bare amorphous InGaZnO4, surface Ga atom (bonded to 4 O, and to Cl of the adsorbate; 1.8 Å below the adsorbate-free surface's top heavy atom) beside intact adsorbed SiHCl3, coverage 0.86 per nm² | PBEsol ΔSCF on r2SCAN+rVV10 geometries (remark: its lab check passed, but had no case like this; one small patch, and a learned potential made the glass; partly dissociated, with a bond stretched by over 18%; its calibration, in a metal, may not carry over; at best metastable, as a reacted form is lower) | Ga 2p3/2 XPS binding energy referred to the vacuum level of the surface before adsorption and calibrated to a single measured peak 1122.87 eV